Computed values

DFT-HSE06 predicts that orthorhombic TiSiO₄ [Pnc2, #30] has an E_f of -2.90 eV per atom.